Computed values

Calculations on an O atom (bonded to 1 In and 2 Zn; 3.60 Å from the defect) at an O vacancy holding one H (charge +1; as H on metal; the missing O was bonded to 2 In and 1 Ga; nearest metals Ga at 1.7 Å, In at 2.1 Å, Zn at 3.3 Å, In at 3.4 Å and In at 3.6 Å) in amorphous InGaZnO4 of low density (4.75 g/cm³) with r2SCAN (remark: such values missed their lab check; a learned potential made the glass; includes a lasting rearrangement of the glass) yield a nuclear quadrupole coupling constant C_Q of ¹⁷O of 3.73 MHz and an EFG tensor asymmetry of 0.34. With RPBE on rescaled r²SCAN geometries, we obtain for a suspended (110)-oriented film, 1.79 nm in thickness, of cubic tungsten (W) (space group Im-3m) (8 atomic layers, 300 K, current along [1-1-1]) (remark: not checked against measurements) a conductance per unit width in the ballistic limit (Fermi energy shifted by -0.2 eV) of 22.1 G₀/nm, a conductance per unit width in the ballistic limit (Fermi energy shifted by -0.1 eV) of 22.3 G₀/nm, a conductance per unit width in the ballistic limit (Fermi energy shifted by +0.1 eV) of 26.2 G₀/nm and a conductance per unit width in the ballistic limit (Fermi energy shifted by +0.2 eV) of 28.0 G₀/nm. Calculations on the cathodic half-reaction converting [Co(C3H2O4)(H2O)4]⁺ to neutral [Co(C3H2O4)(H2O)4] in aqueous media (ligand, in any protonation state: malonate) with r²SCAN-D4/SMD//B3LYP-D4 with 12 explicit outer waters (remark: the method's mean absolute error on like measurements is 0.30 V; a structure keeps a stray imaginary mode) yield a standard reduction potential vs. SHE of 0.55 V. Calculations on the reaction of HF with Si2H6 in water to give SiH2F(SiH3) and H2 (undissociated molecules at 1 mol/L in pure water, no explicit solvent) with LC-ωPBE-D3(BJ)/SMD//B3LYP-D4 (remark: checked against only a few measurements; the continuum hydrates HF too weakly) yield a reaction Gibbs energy ΔrG at 25 °C of -75.5 kJ mol⁻¹. Calculations on an N atom (in C6H18N3Sn; bonded to 2 C and Sn; one of 3 alike) of reacted Sn(NMe2)4 (split into C6H18N3Sn (on Si) and C2H6N (on Si)) on Si(100)-(2×1), with one H on each dimer atom (coverage 0.85 per nm²) with r²SCAN ΔSCF on r²SCAN+rVV10 geometries (remark: not checked against measurements; other products may be lower) yield a N 1s core-level shift (CLS) referenced to N with 2 C and one Sn as bonded neighbors in the isolated Sn(NMe2)4 molecule of -1.09 eV, a N 1s core-electron binding-energy shift excluding final-state relaxation, relative to N coordinated by 2 C and Sn in gas-phase Sn(NMe₂)₄ of 0.27 eV and a final-state (screening) part of the N 1s shift (relative to N bonded to 2 C and Sn in gaseous Sn(NMe2)4) of -1.36 eV. Calculations on the reaction Cu(CO)2* + 2 Cl* → Cu vacancy + CuCl2(CO)2(g) at a top Cu atom (originally bonded to 4 Cl) on CuCl2(001) slab (1.67 nm² cell) with HSE06-D3(BJ)//r²SCAN+rVV10 (remark: not checked against measurements; a lower magnetic state may exist; an electron also moves, which the equation doesn't show; its electronic state is in doubt) yield an energy to desorb the etch product of 1.39 eV. Calculations on Rh adatom on Ir(2 ML)/Rh(111), pseudomorphic with r²SCAN+rVV10 (remark: this method missed its lab check on metal adatoms; the program warned about an electronic state; the slab's magnetism may be an artefact; the added element's arrangement is assumed) yield an adsorption energy referenced to the isolated gas-phase atom (negative if bound) of -4.549 eV. Calculations on layer-doped Pca21 HfO2 (Y cation fraction 6.25%, adjacent cation planes parallel to the ab plane filled in succession, charge compensated by vacancies on 1.56% of the O sublattice) (stress-free, Hf30Y2O63 cell, single domain, axis 1 the long one and 3 along the polarization as counted from fluorite) with r2SCAN (remark: not checked against measurements) yield a piezoelectric tensor component e33 of -1.24 C/m², a piezoelectric tensor component e31 of -1.62 C/m², a piezoelectric tensor component e32 of -1.46 C/m², a piezoelectric tensor component e15 of -0.23 C/m² and a piezoelectric tensor component e24 of 0.61 C/m². Calculations on dichlorobis(cyclopentadienyl)hafnium adsorbed on bare Mo(110) (1.12 nm² cell, gas at 10 Pa) with transition-state theory on rev-vdW-DF2//r²SCAN+rVV10 (remark: this method missed its lab check on desorption) yield a log10 of the equilibrium fractional coverage of the molecular (non-dissociated) precursor state at 250 °C, ignoring its reactions of 0.0. With r²SCAN+rVV10//rev-vdW-DF2, we obtain for the reaction CH3NC(CH2)NCH2* + O* → CH3NC(CH2)NCH* + OH* on Ru(10-11) (remark: the same calculation in rev-vdW-DF2 missed its lab check) an Ea relative to separately adsorbed reactants of 1.38 eV. With r²SCAN molecular dynamics, we obtain for the recoil ejection of H from the surface of α-cristobalite SiO2(101) with 4.9 Si-CH3 per nm² (kick along the outward normal to the H atom, which has 1 H-C bond to the surface and is outermost, 1.63 nm² cell at 0 K) (remark: not checked against measurements) a threshold recoil energy Eth of 5.06 eV and a ratio of the threshold recoil energy Tth to the fixed-atom removal energy E_rem of 1.05. With r²SCAN-D4//ωB97X-D3(BJ), we obtain for the gas-phase dissociative electron attachment e⁻ + SiMe2(OEt) → SiMe(OEt) + CH3⁻ (remark: not checked against measurements) a thermochemical onset at 0 K of 2.42 eV. With r2SCAN, we obtain for an O atom (bonded to 2 In and 1 Ga; to 2 In, 1 Ga and 1 Zn without the defect; 3.48 Å from the defect) at an O vacancy (charge +2; the missing O was bonded to 1 In, 1 Ga and 2 Zn; nearest metals Zn at 2.0 Å, Zn at 2.3 Å, In at 2.6 Å, Ga at 2.6 Å and In at 3.3 Å) in amorphous In-Ga-Zn oxide (In:Ga:Zn = 3:1:2) (remark: not checked against measurements; a learned potential made the glass; without the cell's charged background, about 0.2 eV higher per unit of positive charge; with the core hole its sign may differ) an O 1s binding energy shift in the initial-state approximation, relative to the O mean in the pristine film of 0.07 eV and an initial-state O 1s core-level shift (CLS) from the same atom's binding energy in the pristine structure of -0.39 eV. Calculations on the reaction SiH2Br2* → SiH2Br* + Br* on Si-terminated tetragonal MoSi2(112) with rev-vdW-DF2 (remark: not checked against measurements) yield a reaction energy relative to isolated adsorbed species, without coadsorbate interactions of -1.27 eV. Calculations on Au on Ga's site in wurtzite GaN (space group P63mc) (charge +1, 3 unpaired electrons, no free-carrier scattering, averaged over directions) with HSE06 (partly with r²SCAN force constants) + T-matrix and Boltzmann transport (remark: the same calculation in r2SCAN missed its lab check on dopants that give free carriers; the defect's scattering is probably a little low; leaves out scattering by the defect's spin or reorientation; from a small supercell, whose images affect the defect strongly) yield a κ_lat(300 K) at a defect concentration of 1×10¹⁷ cm⁻³ of 237 W/m-K, a 300 K lattice thermal conductivity at a defect density of 1E18 cm-3 of 225 W/m-K, a kL (300 K, defect conc. 1e19 cm⁻³) of 180 W/m-K, a phonon thermal conductivity at 300 K and a defect density of 1 × 10²⁰ cm⁻³ of 88.6 W/m-K and a 300 K lattice thermal conductivity at a defect density of 1E21 cm-3 of 28.4 W/m-K. With PBEsol ΔSCF on HSE06 geometries, we obtain for an O atom (bonded to 3 Si at 1.80 to 1.86 Å; 1.8 Å from the defect's centre; 2.1 Å into the amorphous Si3N4 from the interface) at a Si dangling bond (backed by three N) (charge +1; 2.0 Å into the amorphous Si3N4 from the interface) in a stack of SiO2 on Si3N4 (model 2) (remark: atoms' shifts narrowly missed their lab check; one small model of the interface; a final state kept from drawing electrons into an empty level) an O 1s chemical shift relative to the same atom in the absence of the defect of 2.02 eV, a ΔEB^initial(O 1s) vs. the same atom without the defect of 2.28 eV and a core-hole screening contribution to the O 1s shift with respect to the same atom in the absence of the defect of -0.26 eV. Calculations on a free-standing (110) slab of tetragonal (P42/nmc) HfO2 with 2 cation layers (indexed on a 3.6 × 3.6 × 5.2 Å cell, in-plane lattice relaxed, with areas as cut, bare, held to its symmetry) with r²SCAN+rVV10 (remark: not checked against measurements; the film left that phase as it relaxed, and what it became depends on the search) yield a lower principal in-plane strain from the bulk's lattice (positive if tensile) of -13.15 %, a higher principal in-plane strain from the bulk's lattice (positive if tensile) of -11.12 % and an energy gained by relaxing the in-plane lattice of 512.1 meV per cation. With HSE06 + transition-state theory with r²SCAN prefactors, we obtain for H interstitial in amorphous In-Ga-Zn-O (In:Ga:Zn = 1:4:1) (remark: a learned potential made the glass; the activation energy is too high, to judge by measurements) a standard deviation among samples of the activation energy of the defect diffusivity D, charge +1, 100 to 400 °C of 0.16 eV. With r²SCAN+rVV10, we obtain for polar orthorhombic (Pca21) Hf0.5Zr0.5O2 with Ti on 18.8% of the cation sites (stress-free, one quasi-random Hf13Zr13Ti6O64 cell) an effective number of nearest neighbors of O of 3.2 and an average bond length lav of O of 2.100 Å. Calculations on slip by 1/2[1-10] on (111) in GaSb (space group F-43m) (in the shuffle set, under 3% tensile strain along the plane's normal, counting the work against that constant stress) with LDA on r²SCAN geometries (remark: not checked against measurements) yield an unstable stacking energy, atoms relaxed laterally as well as along the fault normal of 826 mJ/m². With transition-state theory on r²SCAN-D4//PBE0-D3(BJ), we obtain for the gas-phase reaction Mo(NtBu)2(OiPr)2 → Mo(NtBu)2(OH)(OiPr) + propene (remark: not checked against measurements) a log10 of the high-pressure-limit unimolecular rate constant k∞ in s⁻¹ at 200 °C of -10.5, a log10 of the high-pressure-limit unimolecular rate constant k∞ in s⁻¹ at 300 °C of -6.2 and a log10 of the high-pressure-limit unimolecular rate constant k∞ in s⁻¹ at 400 °C of -3.2. Calculations on N_C–F_C in 4H-silicon carbide (space group P63mc) (4H polytype, charge -1, spin 1/2, on the hexagonal site of C and the quasi-cubic site of C, about C1 symmetry, nucleus: C with 4 Si at 1.85 to 1.88 Å, 1.88 Å from the atom with the most spin) with HSE06 yield a ¹³C isotropic hyperfine parameter a_iso of 33.2 MHz, an anisotropic ¹³C HFC A_aniso (A∥ = A_iso + 2A_aniso) of 3.91 MHz, a Voronoi atomic spin population ρ of 0.044 electrons, a PAW-sphere s spin population of the atom of 0.005 electrons and a site-projected net spin of p character (PAW sphere) of 0.019 electrons. Calculations on the reaction Cu(hfac)2 → Cu(hfac)* + hfac* (Cu(hfac)2 = bis(hexafluoroacetylacetonato)copper) on Cu(111) (clean surface) (1.48 nm² cell, gas at 10 Pa) with transition-state theory on optB88-vdW//r²SCAN+rVV10 (remark: r2SCAN+rVV10 missed its lab check on sticking probabilities; a lower, reacted state exists; the adsorbed molecule has a nearly broken bond; the product can fall back, so it assumes a further step that takes 1 s) yield a log₁₀ of the net reaction rate per surface site (s⁻¹) at 150 °C, side reactions ignored of 1.4, a log₁₀ of the net reaction rate per surface site (s⁻¹) at 250 °C, side reactions ignored of 1.0, a log₁₀ of the net reaction rate per surface site (s⁻¹) at 350 °C, side reactions ignored of 0.6 and a log₁₀ of the net reaction rate per surface site (s⁻¹) at 450 °C, side reactions ignored of -0.1. With r2SCAN, we obtain for an In atom (bonded to 6 O at 2.13 to 2.32 Å) in amorphous multicomponent oxide with In, Ga and Zn cations in a mole ratio of 5:1:3 (defect-free, quenched sample 4) (remark: such values missed their lab check, which had only other elements; a learned potential made the glass) a nuclear quadrupole interaction constant C_Q(¹¹⁵In) of 115 MHz and an EFG tensor asymmetry of 0.71.